Simulation summary

With harmonic transition-state theory on RPBE//rev-vdW-DF2, we obtain for *N2O → *N2 + *O on Mo(110) predosed with chlorine to 8.9 atoms nm⁻² (slab cell with a surface area of 1.12 nm²) (remark: the layer rearranges into a higher form than its reference, and a lower one may exist; the barrier may be far too high, as the path may not begin at the reactant's lowest pose) a log10 of the reverse rate constant in s⁻¹ at 300 °C, per site at unit coverages of -25.0.
With harmonic transition-state theory on rev-vdW-DF2, we obtain for the reaction Rh(MeCp)* + O* → Rh(cyclo[C(CH2)CHCHCHCH])* + OH* on Rh(111) (remark: this method missed its lab check on barriers; an adsorbate's ring lies on the surface, and has nearly left its metal; the barrier may be too low, as DFT didn't follow the whole path) a log10 of the reverse rate constant in s⁻¹ at 300 °C, per site at unit coverages of 4.8.
With harmonic transition-state theory on rev-vdW-DF2, we obtain for the surface step BH2OC(CH3)(CHC(CH3)(O))* → BHOC(CH3)(CHC(CH3)(O))* + H* on the Ir(100) surface (remark: this method missed its lab check on barriers; no saddle was found on the path) a log10 of the reverse rate constant in s⁻¹ at 300 °C, per site at unit coverages of 8.0 and a base-10 logarithm of the reactive sticking coefficient at 300 °C of 0.0.
With harmonic transition-state theory on r2SCAN+rVV10//rev-vdW-DF2, we obtain for the reaction Si2H6* → SiH3SiH2* + H* on Ru(10-15) precovered with 8.9 O per nm² (1.35 nm² cell) (remark: the same calculation in rev-vdW-DF2 missed its lab check on clean surfaces' barriers; the layer rearranges into a higher form than its reference, and a lower one may exist; an adsorbate has partly split; an adsorbed state may be short-lived; the search may have missed a lower arrangement of the layer; the barrier may be too low, as DFT didn't follow the whole path) a log10 of the reverse rate constant in s⁻¹ at 300 °C, per site at unit coverages of 1.1.
With harmonic transition-state theory on optB88-vdW//rev-vdW-DF2, we obtain for the reaction Ru(C6H6)(chd)* → Ru(cyclo[CCHCHCHCHCH])(chd)* + H* on Al/Ru-terminated RuAl(110) (chd: 1,3-cyclohexadiene) (remark: the same calculation in rev-vdW-DF2 missed its lab check on barriers; an adsorbate's ring lies on the surface, and has nearly left its metal) a log10 of the reverse rate constant in s⁻¹ at 300 °C, per site at unit coverages of -9.3.